First-principles data

Nb1 Ru1 Ta2 [Fm-3m], neutral Ta monovacancy, 32-atom cell, μ_i = μ_i(pure element)
functional: PBEsol
formation enthalpy: 4.15 eV

Al2 Ba1 Sr1 (110) [Cmcm], thickness t = 8.8 Å
functional: MS1
electronic density of states near the Fermi level (within about 0.2 eV): 0.989 states/eV per atom